Simulation summary

HSE06-D3(BJ) on r²SCAN+rVV10 geometries gives a bilayer of MoSSe (S-Mo-Se from the bottom) on MoSSe (Se-Mo-S from the bottom) in AbA AbA stacking (under a vertical pressure of 2 GPa, sites lettered from the bottom, anions in capitals) (remark: not checked against measurements; sensitive to the layer spacing, which this method didn't relax) a H − H(AbA BcB) of 199.00 meV per unit cell.